| crystal | space group | case | theory | strain perpendicular to the (11-20) plane [%] |
|---|---|---|---|---|
| wurtzite BP | No. 186 | biaxial ε_∥ = -1.2%, (11-20) plane | DFT-PBEsol | 0.288 |
| NaNCO | No. 160 | biaxial ε_∥ = -2%, (11-20) plane | DFT-r2SCAN | 2.047 |